Simulation summary

At the HSE06 on r2SCAN+rVV10 geometries level, a van der Waals stack of 8 WS2 monolayers in AbA BcB CaC AbA BcB CaC AbA BcB registry (sites lettered from the bottom, anions in capitals) (remark: not checked against measurements) shows a layer 6 character of the valence-band maximum (bottom layer = 1) of 32 %, a layer 7 character of the valence-band maximum (bottom layer = 1) of 38 %, a layer 8 character of the valence-band maximum (bottom layer = 1) of 12 %, a CBM energy at the K point referenced to the top-surface vacuum level of -4.145 eV, a fraction of the CBM probability density in layer 1 from the bottom of 100 % and a fraction of the CBM probability density in layer 2 from the bottom of 0.00 %. According to ωB97M-V//ωB97X-D3(BJ), gaseous RuI2(CO)⁻ (anion of: carbonyldiiodoruthenium) has a ground-state multiplicity of 2. At the HISS level, a regular O atom (as a self-trapping site) near the interface of amorphous HfO2 on amorphous In3GaZn2O8 (5.3 Å into the amorphous HfO2 from interface 2, at a site bonded to 2 Hf) (remark: one site in one model; shallow levels aren't counted; the carrier is trapped on other atoms nearby) shows an equilibrium charge state for EF = E_VBM of a-In3GaZn2O8 of 1 e and a q(EF = E_CBM), a-In3GaZn2O8 of 0.00 e. According to rev-vdW-DF2, the reaction Mo(N(CH3)2)2* + H* → Mo(N(CH3)2)* + HN(CH3)2* on Mo(321) (remark: this method missed its lab check; the saddle is only one stage's, and another may be higher; DFT didn't follow the whole path) has a barrier height from the separately adsorbed reactants of 1.58 eV. At the r2SCAN meta-GGA level, carbon on the oxygen site with added fluorine near the interface of a-Al2O3 on a-InGaZnO4 (2.8 Å into the amorphous InGaZnO4 from interface 1) (remark: one site in one model; includes a wider rearrangement of the stack; an unsure charge correction; not checked against measurements) shows a F binding energy relative to interstitial F 6.3 Å into a-InGaZnO4, positive if bound, EF at the VBM of a-InGaZnO4 of 1.15 eV, an EB, positive when bound, relative to interstitial F 6.3 Å deep in amorphous InGaZnO4, EF at the centre of the amorphous InGaZnO4 gap of 1.42 eV and a binding energy (positive if bound) relative to interstitial F 6.3 Å into the amorphous InGaZnO4, Fermi level at the CBM of amorphous InGaZnO4 of 1.42 eV. According to HSE06 hybrid DFT, free-standing puckered SnS ML with P at one S site (remark: the defect holds the carrier little better than the perfect sheet does; an unsure charge correction; such values missed their lab check) has a (2+/1+) double donor level above the valence band of -0.30 eV, a (2+/1+) double donor level below the conduction band of 2.53 eV and a CTL (+2/+1) w.r.t. vacuum of -5.51 eV. At the optB88-vdW//rev-vdW-DF2 level, the NbAl3 (1 0 1) surface (space group I4/mmm, #139) (outer planes as cut: Nb/Al/Al/Al at depths of 0.0/0.9/1.8/2.6 Å, axes: 3.8 × 3.8 × 8.6 Å) (remark: not checked against measurements) shows a surface energy σ (at mid-range chemical potentials) of 3.23 J m-2. At the B2GP-PLYP-D3(BJ)//ωB97X-D3(BJ) level, gaseous GeMe3(acac) (name: (acetylacetonato)trimethylgermane) (remark: not checked against measurements; the ion is at best metastable) shows an adiabatic EA of -0.07 eV and a VDE (anion) of 0.47 eV. At the HSE06 hybrid DFT level, Cr_i in quartz (SiO2) (space group P3221, #154) (remark: a lower state may be missing; this method missed its lab check on levels) shows a zero-phonon energy for electron capture at a centre of charge +2 of 3.93 eV, a lattice relaxation energy for electron capture by the +2 charge state of 1.35 eV, an avg. phonon energy (e⁻ capture at q = +2) of 76 meV, a lower-bound Huang-Rhys factor for capture of an electron by the defect with charge +2 of 17.8, a classical nonradiative multiphonon (NMP) barrier for electron capture in charge state +2 of 1.23 eV and a PL peak position for radiative electron capture by the +2 charge state of 2.58 eV. At the HSE06 on r2SCAN geometries level, the nearest metal to an H on metal at interstitial H (charge -1) in reduced-density amorphous InGaZnO4 (ρ = 5.24 g cm⁻³) (remark: such values missed their lab check; a learned potential made the glass; most sites probably have a lower form) shows a ⁷¹Ga QCC magnitude (C_Q), avg. of 10 sites where the metal is Ga of 26.4 MHz, a smallest magnitude of the ⁷¹Ga quadrupole coupling constant C_Q over 10 sites where the metal is Ga of 7.7 MHz, a ⁷¹Ga QCC magnitude (C_Q), max. of 10 sites where the metal is Ga of 47.8 MHz, a site-to-site variation (1σ) in the magnitude of the ⁷¹Ga nuclear quadrupole coupling constant C_Q among 10 gallium sites of 12.6 MHz, a size of the quadrupole coupling C_Q of ⁷¹Ga (mean over the 5 sites where it's bonded to 3 O and 1 H) of 27.9 MHz and a size of the quadrupole coupling C_Q of ⁷¹Ga (mean over the 5 sites where it's bonded to 4 O and 1 H) of 24.9 MHz. According to r2SCAN meta-GGA, O interstitial in amorphous Ga-Zn-O (Ga:Zn = 5:1) (charge 0, as a peroxide ion, with O bonded to Ga at 2.06 Å, Ga at 2.07 Å, and O bonded to Ga at 1.93 Å, Ga at 2.06 Å) (remark: a learned potential made the glass) has a bond length d(O-O) of 1.480 angstrom, a highest harmonic LVM wavenumber of the defect in a rigid host of 874 cm-1 and a mean Bader atomic charge QB of the specified O atoms of -0.71 e. According to PBEsol on r2SCAN geometries, C-site Al at the (111) ESF in SiC (space group F-43m, #216) (charge -1) (remark: not checked against measurements) has a dopant segregation energy at the site closest to the fault plane, taken from the side of the polar fault with the lower dopant energy, negative values meaning segregation is favored of 0.168 eV and a dopant segregation energy at the most favorable site near the fault, taken from the side of the polar fault with the lower dopant energy, negative values meaning segregation is favored of 0.003 eV. At the transition-state theory on r2SCAN+rVV10 level, bis(diethylamino)silane adsorbed on a full inhibitor layer of aniline (bound by aniline → C6H6N* + ½ H2; 1.9 per nm²) on bare Ru(0001) (1.57 nm² cell, gas at 10 Pa) (remark: not checked against measurements; with estimated vibrations) shows a log10 θeq of the intact molecule at 250 °C, neglecting reactions of 0.0. At the LDA on r2SCAN+rVV10 geometries level, a free-standing (112) film of 8 cation layers cut from tetragonal (P42/nmc) ZrO2 (indexed on a 3.6 × 3.6 × 5.2 Å cell, with 2 H2O taken up on each face per 37 Å² cell) (remark: the same calculation in r2SCAN+rVV10 missed its lab check; it may have no barrier to the lower form; only metastable) shows a surface energy σ (mean of both faces, relative to the crystal and free H2O at 0 K) of 0.08 J m-2 and a ΔE_ads per H2O vs. the bare slab (exothermic if negative) of -1.980 eV. According to RPBE//r2SCAN+rVV10, the etch step (*N)2(*NH)Si(NH2) + HF(g) → (*N)2SiF(NH2)···*NH2 (HF adding across the Si-N back bond (to *NH)) on amorphous Si3N4 functionalized with NH2 (4.3/nm²) and NH (4.3/nm²) (at the Si that starts bonded to N at 1.71, N at 1.71, N at 1.81 and N at 1.85 Å, 1.16 nm² cell) (remark: not checked against measurements; its edge-sharing tetrahedra may be unusually reactive; one patch of a glass that a learned potential made; one site of one small amorphous model; other bonds change too; the surface is metastable, as it has a lower form) has a reaction energy from separated reactants to product of -2.54 eV. According to scalar-relativistic Hartree-Fock, an isolated pair of neutral He and Mo atoms (lowest electronic state found, relative to the separate atoms) (remark: not checked against measurements) has a V(r = 0.3 Å) of 766.8 eV, a V(r = 0.35 Å) of 548.2 eV, a V(r = 0.4 Å) of 397.0 eV, a V(r = 0.45 Å) of 290.6 eV, a V(r = 0.5 Å) of 215.7 eV and a V(r = 0.6 Å) of 124.3 eV. According to r2SCAN+rVV10, a single Co adatom on a 1-ML pseudomorphic W overlayer on Ta(110) (remark: the added element's arrangement is assumed) has a nearest-neighbor W distance at the saddle point of the minimum-barrier hop of 2.38 angstrom, a vertical distance above the clean surface's outermost atom at the saddle of the minimum-barrier hop of 1.79 angstrom, a net Bader charge at the saddle point of the lowest-energy hopping path of -0.20 e and an absolute Hirshfeld spin moment of the adatom at the saddle point of the easiest hop of 1.92 Bohr magnetons. According to scalar-relativistic r2SCAN, the Al + Cd system (two neutral atoms in free space) (lowest electronic state found, spin-unrestricted) has a mean-square total spin ⟨S²⟩ at a distance of 0.5 Å of 0.76, a mean-square total spin ⟨S²⟩ at a distance of 0.6 Å of 0.76, a mean-square total spin ⟨S²⟩ at a distance of 0.7 Å of 0.76, a mean-square total spin ⟨S²⟩ at a distance of 0.8 Å of 3.76, a mean-square total spin ⟨S²⟩ at a distance of 0.9 Å of 3.76 and a mean-square total spin ⟨S²⟩ at a distance of 1 Å of 3.75. According to PBEsol ΔSCF on r2SCAN+rVV10 geometries, a C atom (bonded to O and Co; one of 2 alike) of intact adsorbed CoCp(CO)2 on clean α-Al2O3(0001) surface (coverage 0.73 per nm²) (remark: its lab check passed, but had no case like this; less sure, as electrons probably drifted into a level that the hole pulls down) has an EB(C 1s) (adsorbate-free surface E_vac = 0, calibrated to one experimental line) of 293.27 eV. At the ωB97M-V//ωB97X-D3(BJ) level, the reaction BH2I⁺(g) → BHI⁺(g) + H(g) (remark: not checked against measurements) shows a 0 K dissociation energy of 1.92 eV. According to PBEsol ΔSCF on r2SCAN+rVV10 geometries, an N atom (bonded to 3 H, and to Hf of the surface) of intact adsorbed NH3 on amorphous HfO2 with 6.7 OH groups/nm² (coverage 0.84 per nm²) (remark: not checked against measurements; one small patch, and a learned potential made the glass) has a ΔEB(N 1s) relative to N bound to 3 H in NH3(g) of -0.46 eV. According to r2SCAN meta-GGA, Ti2PbC MAX phase (remark: not checked against measurements) has a fraction of the Fermi surface area on open sheets of 94 % and a fraction of the total Fermi surface area in closed electron pockets of 6 %. According to transition-state theory on r2SCAN+rVV10 (no better than guessing on published processes), the initial uptake of MoCl5 with no inhibitor on bare NiSi(010), in the setting Pnma, whose b is the shortest axis versus amorphous SiO2 with 4.1 OH per nm² (precursor at 10 Pa) (remark: this method missed its lab check on sticking probabilities; first steps on ideal surfaces, not a film's selectivity; one patch of a glass that a learned potential made; the slab has a lower form; this approach missed its lab check on selectivity; uptake on NiSi(010) may be too high; uptake on SiO2 may be too low) has a log₁₀ of the uptake selectivity ratio, NiSi(010) over SiO2, at 250 °C of 1.0, a log₁₀ of the uptake selectivity ratio, NiSi(010) over SiO2, at 400 °C of 1.8 and a log₁₀ of the uptake selectivity ratio, NiSi(010) over SiO2, at 550 °C of 2.2. At the r2SCAN ΔSCF on r2SCAN+rVV10 geometries level, an F atom (bonded to 2 W of the surface) of reacted ClF3 (split into Cl (on W) and 3 × F (on W)) on W(110) (clean surface) (coverage 0.88 per nm²) (remark: not checked against measurements; other products may be lower) shows a shift in fluorine 1s binding energy, referred to the vacuum level by adding the adsorbate-free surface's work function, from the average for nonequivalent Cl-bonded F atoms in ClF3 vapor of -3.78 eV, an initial-state part of the F 1s shift (relative to F bonded to Cl in gaseous ClF3, the mean over its unlike such atoms, after adding the adsorbate-free surface's work function) of -0.64 eV and a final-state (screening) part of the F 1s shift (relative to F bonded to Cl in gaseous ClF3, the mean over its unlike such atoms, after adding the adsorbate-free surface's work function) of -3.14 eV. According to GGA-PBEsol, the [011]-oriented step edge on the (100) face of Pb (space group Fm-3m, #225) (unreconstructed, one layer high, from the vicinal (9 -1 1) surface with terraces 15.7 Å wide) (remark: the same calculation in r2SCAN+rVV10 missed its lab check; not converged with the slab's thickness or the k-mesh) has a step energy per repeat unit along the edge of 63 meV and a step formation energy β per unit length of 18.1 meV/Å. At the RPBE//r2SCAN+rVV10 level, the etch step (*Ge)2(*GeCl)SiCl + Cl(g) → (*Ge)2SiCl2 + *GeCl• (Cl• breaking the Si-Ge dimer bond, from the Si side; Ge in place of three of the site's Si neighbours) on Si(100)-(2×1) passivated with one Cl per dimer atom (two per dimer) (1.18 nm² cell) (remark: not checked against measurements; without the halogen atom's spin-orbit coupling) shows an adsorption energy of the unreacted molecule (negative = exothermic) of -0.12 eV. At the r2SCAN-D4/SMD//B3LYP-D4 level, the bond-cleaving attack of water, assisted by H3PO4, on the Si–O bond of the SiON cluster model Si(NH2)2(OH)-OSiH3 in the aqueous phase (3 further explicit waters, etchant at 1 mol/L, associative path) (remark: this method missed its lab check; probably overstates the barrier, as another protonated group would leave first) shows a Gibbs free energy barrier at 25 °C (largest rise from the reactants or any preceding minimum) of 51.3 kJ/mol and a log10 of the reaction rate per bond in 1/s from the Eyring equation at 25 °C with 1 M etchant of 3.8. According to r2SCAN meta-GGA, a Zn atom (bonded to 4 O; 2.97 Å from the defect) at an O vacancy holding one H (charge +1; as H on metal; the missing O was bonded to 1 In, 1 Ga and 2 Zn; nearest metals Ga at 1.8 Å, Zn at 2.0 Å, In at 2.1 Å, Zn at 2.7 Å and Zn at 3.0 Å) in amorphous oxide with a metal composition of In:Ga:Zn = 5:1:6 (remark: not checked against measurements; a learned potential made the glass; without the cell's charged background, about 0.2 eV higher per unit of positive charge; with the core hole its sign may differ) has an initial-state Zn 1s core-level binding energy shift relative to the Zn average in the defect-free film of 0.09 eV and a change in the atom's initial-state Zn 1s binding energy on introducing the defect of 0.23 eV. According to r2SCAN on r2SCAN+rVV10 geometries, a surface Si atom (bonded to Si and 3 Ni, and to 2 O of the adsorbate; 0.6 Å above the adsorbate-free surface's top heavy atom) beside reacted RuO4 (split into O3Ru (on Ni and Si) and O (on Si)) on bare NiSi(010), in the setting Pnma, whose b is the shortest axis (coverage 0.89 per nm²) (remark: the thin slab distorts; the surface is metastable, as it has a lower form; other products may be lower) has a Bader charge on Si in the ground state of 1.82 e and a QTAIM charge of Si in the presence of the core hole, including the hole's charge of 1.29 e. According to r2SCAN meta-GGA, nitrogen at the coincidence-lattice interface of copper (111) with the tantalum-terminated (0001) face of WC-type TaN (one solute atom per 0.66 nm², matched at 4:3 surface cells, rotated by 30°, TaN strained by -0.6% and -0.6%) (remark: not checked against measurements; an idealized interface, with no sites tried inside the TaN; the host has moments that may be an artifact; the conductor would break within itself first) has a free surface segregation energy, bulk Cu interstitial site → TaN fracture surface (negative when surface-bound) of -4.79 eV. According to CCSD(T)//ωB97X-D3(BJ), the gas-phase dissociative ionization e⁻ + AlBr3(C2H4) → AlBr3 + C2H4⁺ + 2 e⁻ (remark: not checked against measurements) has a thermochemical reaction threshold ΔE(0 K) of 10.94 eV. At the rev-vdW-DF2 level, chain-C6 adsorbed on Si-terminated C54-TiSi2(111) (chain-C6: a chain of bare carbon atoms) (remark: the surface itself rearranges) shows an adsorbate net charge from Bader charge analysis of -5.93 e, a ΔΦ_ads at an area of 1.36 nm² per adsorbate of 0.12 eV and a highest unscaled harmonic adsorbate frequency ω_max of 1214 cm-1.